* +0.4% strained GaP with Mg doping of 5 × 10¹⁶ cm⁻³: effective-mass theory with HSE06 parameters and dopant level binding energy 45.6 meV, rms radius r_rms 2.48 nm
* Si:Ga ([Ga] = 3×10¹³ cm⁻³, strain ε = +0.6%): VASP (PBEsol) binding energy 39.0 meV, rms radius r_rms 2.70 nm